{"compound": "a free-standing (101) film of 6 cation layers cut from anatase (I41/amd) TiO2", "system": "2×1 cell, bare, doped with 1 La for Ti and 1 F for O per 39 Å² cell, dopants in the middle layers", "method": "r2SCAN+rVV10", "remark": "not checked against measurements", "average effective coordination number (ECN) of lanthanum atoms": 5.7, "mean lanthanum bond length ⟨d⟩ [Å]": 2.289, "average Bader charge of La [e]": 2.21, "mean cation coordination number of F": 2, "mean fluorine bond length ⟨d⟩ [Å]": 2.210, "average Bader charge of F [e]": -0.79}
{"compound": "freestanding (001)-oriented antipolar Pbca Hf0.5Zr0.5O2 thin film with a thickness of 6 cation layers", "system": "indexed on a 10.0 × 5.2 × 5.1 Å cell, Hf and Zr in alternate planes, bare, doped with 1 La for Hf and 1 interstitial H per 53 Å² cell, dopants in the middle layers", "method": "r2SCAN+rVV10", "remark": "not checked against measurements", "average effective coordination number (ECN) of lanthanum atoms": 7.4, "mean lanthanum bond length ⟨d⟩ [Å]": 2.422, "average Bader charge of La [e]": 2.17, "distance between the closest pair of La and H atoms [Å]": 4.31, "average bond vector change in regions remote from the dopants [Å]": 0.13}